Compound	Space group	System	experiment	Theory	Remark	Result
Ga2Al2P3Sb	C2	on the lattice of Ga2Al2As3Sb	-	HSE06	-	calculated smallest direct gap 1.674 eV
AgCuSn₄ intermetallic	P4/mmm, No. 123	-	-	r²SCAN+D3(BJ)	-	calculated band gap 0.00 eV
L12 MnNi3	Pm-3m	+2% uniaxial strain along [110]	unstrained MnNi3 (Cu3Au type, ordered, Pm-3m): ordered moment 3.18 μB (for Mn, 298 K, neutron diffraction)	HSE12s	doubtful: the cell isn't fully relaxed	density of states within about 0.2 eV of the Fermi level 0.248 states/eV per atom; spin polarisation near the Fermi level 10.06 %; largest spin moment on one atom 4.327 μB; energy relative to the unstrained cell -181.6 meV/atom; uniaxial stress, positive in tension -4.732 GPa
Hf₄Al₂SiGe₃	Cm, No. 8	-	-	PET-OMAD-S (machine-learned potential)	-	transverse speed of sound in a polycrystal 2.567 km/s; elastic Debye temperature 329.9 K
EuAgBi	P63mc	-	-	vdW-DF-cx+U	-	magnetic moment 2.34 μB/atom
Sn₄Te₄SeS	P2/m, No. 10	-	-	rVV10	-	volume 30.6 Å³/atom
Sc₂SbBi	P6₃/mmc, No. 194	1.5 GPa	-	HSE06	-	lowest optical phonon at the zone centre (negative if imaginary) 59.98 cm⁻¹
magnesium zinc germanide Mg₇ZnGe₄	P-43m, No. 215	-	-	SevenNet-0 (machine-learned potential)	-	lowest optical phonon at the zone centre (negative if imaginary) 76.99 cm⁻¹